Calculated properties

formula, space group, case, method, remark, result
MgAl2O4, Cmcm, -, DD-PBE0, -, computed band gap 8.37 eV
Mg4RhAu2Ag, R-3m, -, TPSS, -, density of states within about 0.4 eV of the Fermi level 0.328 states/eV per atom
rhombohedral LaGaO3, R-3c, "Te substituting for Ga, 1 in 6", r²SCAN, doubtful: two programs disagree under PBEsol, substitution energy 5.89 eV
MgHf2Zr (110), P4mm, 10.9 Å thick film, r2SCAN+SOC, -, work function 3.80 eV
AgTeO3, P21/m, "Bi substituting for Te (6-fold site), 1 in 8", HSE06, -, computed widest gap near the Fermi level 1.130 eV; computed gap between filled and empty levels 0.680 eV; net spin moment of the cell 1 μB; largest spin moment on one atom 0.431 μB
ZrPtZn2 (110), F-43m, 4.5 Å thick film, r²SCAN, -, work function 4.13 eV
LuPb2SbO6, C2/m, "neutral O interstitial (O_{i}), 30-atom supercell", r²SCAN, doubtful: the cell's symmetry or starting geometry may have kept it from a lower structure, largest shift of a host atom 0.276 Å
Y2Pd3RhGe4, C222, "Co on the Pd site (Co_{Pd}) (4-fold site), 1 out of 9", PBEsol, doubtful: it relaxed to a cell whose proportions differ from the given one's by over 8%, substitution energy 0.42 eV